Calculated properties

crystal  symmetry  functional  result
Li4SrN2  I41/amd  DFT-r2SCAN  mean Bader basin volume V_Bader of Li 3.7 Å^3; mean Bader basin volume V_Bader of Sr 20.9 Å^3; mean Bader basin volume V_Bader of N 30.6 Å^3
SrCeZn4  Imm2  DFT-r2SCAN  Fermi-level DOS projected onto Sr 4d orbitals (per eV per Sr atom) 0.78; Fermi-level DOS projected onto Ce 5d orbitals (per eV per Ce atom) 1.32; Fermi-level DOS projected onto Ce 4f orbitals (per eV per Ce atom) 0.70; Fermi-level DOS projected onto Zn 3d orbitals (per eV per Zn atom) 0.008
Hf4NiSi  I422  DFT-r2SCAN  mean net atomic charge of Hf from Bader analysis 0.83 e; mean net atomic charge of Ni from Bader analysis -1.48 e; mean net atomic charge of Si from Bader analysis -1.82 e
Cs4TeSe  P4/mmm  DFT-HSE06  theoretical E_gap 2.63 eV